orthorhombic bismuth vanadate by r²SCAN+SOC -> spin-splitting energy ΔE (VB) 0.00 meV, valence-band spin-splitting coefficient α 0.00 eV Å, conduction-band spin splitting 0.00 meV, conduction-band spin-splitting coefficient α 0.00 eV Å
orthorhombic AlGaLi2O4 [Pmn2_1, #31] by r²SCAN+SOC -> spin-splitting energy ΔE (VB) 0.00 meV, conduction-band spin splitting 0.00 meV
tetragonal Sc2Ra3S6 [I4/mmm, #139] by r²SCAN+SOC -> spin-splitting energy ΔE (VB) 0.00 meV, valence-band spin-splitting coefficient α 0.00 eV Å, conduction-band spin splitting 0.00 meV, conduction-band spin-splitting coefficient α 0.00 eV Å
orthorhombic PdCs2Po2 [Immm, #71] by r²SCAN+SOC -> spin-splitting energy ΔE (VB) 0.00 meV, valence-band spin-splitting coefficient α 0.00 eV Å, conduction-band spin splitting 0.00 meV, conduction-band spin-splitting coefficient α 0.00 eV Å
triclinic GeTeCl [P-1, #2] by r²SCAN+SOC -> spin-splitting energy ΔE (VB) 0.00 meV, valence-band spin-splitting coefficient α 0.00 eV Å, conduction-band spin splitting 0.00 meV, conduction-band spin-splitting coefficient α 0.00 eV Å
orthorhombic C2H6KN4O4P [Fdd2, #43] by r²SCAN+SOC -> spin-splitting energy ΔE (VB) 0.00 meV, conduction-band spin splitting 0.00 meV
monoclinic InNaRb2I4 [P2/m, #10] by r²SCAN+SOC -> spin-splitting energy ΔE (VB) 0.00 meV, valence-band spin-splitting coefficient α 0.00 eV Å, conduction-band spin splitting 0.00 meV, conduction-band spin-splitting coefficient α 0.00 eV Å
SrAs [P-62m] by r²SCAN+SOC -> spin-splitting energy ΔE (VB) 0.00 meV, conduction-band spin splitting 0.00 meV